DFT results

[GGA-PBEsol] ScIn3GaN5 in Imm2: effective mass of electrons = 0.10 mₑ
[r²SCAN] NaLiBe2P2 in P-3m1: formation energy from the elements = -0.61 eV per atom
[LDA] orthorhombic lithium calcium antimonide (LiCaSb) in #62, (001) slab, 16.4 Å film: electron affinity χ = 2.06 eV
[r²SCAN+rVV10] rhombohedral bismuth nickel fluoride (BiNiF6) in #148, zinc atom occupying a nickel lattice site, 1 in 4 (remark: doubtful: the cells may differ in a second way, such as a distortion that only some of them made, so their differences needn't come from the stated change): total spin magnetic moment of the cell = 2.026 Bohr magnetons, largest on-site spin moment = 0.870 Bohr magnetons